BeAl$_{2}$SiO$_{6}$ [P2$_{1}$/c, #14]
functional: DFT-HSE06
calculated bandgap: 6.99 eV

AgIn$_{8}$GaAl$_{6}$O$_{24}$ [Amm2, #38]
functional: r²SCANh
calculated bandgap: 1.69 eV

Be$_{3}$NbN$_{3}$ [P$\bar{6}$m2, #187]
functional: DFT-HSE06
calculated bandgap: 2.00 eV

K$_{2}$InNbO$_{5}$ [Ima2, #46]
functional: DFT-HSE06
calculated bandgap: 4.46 eV

NaCl-type YS
functional: r²SCAN+rVV10
calculated bandgap: 0.00 eV
experiment: band gap 0 eV (a metal, no gap)

Mg5PdCd4Si10P20 [I-4]
functional: G0W0 with spin-orbit coupling
calculated bandgap: 1.06 eV

Y3Bi5O12 [I-43m]
functional: G0W0 with spin-orbit coupling
calculated bandgap: 4.25 eV

K3Sr5Ge4Ta4O24 [P-6m2]
functional: DFT-r2SCAN
calculated bandgap: 0.00 eV

La2Pd [C2/m]
functional: DFT-r2SCAN
calculated bandgap: 0.00 eV

ThCu2P2 [P-3m1]
functional: DFT-HSE06
calculated bandgap: 0.38 eV

HgMoO$_{4}$ [C2/c, #15]
functional: DFT-r2SCAN
calculated bandgap: 2.57 eV

Rh$_{2}$In$_{2}$Sn [P3m1, #156]
functional: DFT-PBEsol
calculated bandgap: 0.00 eV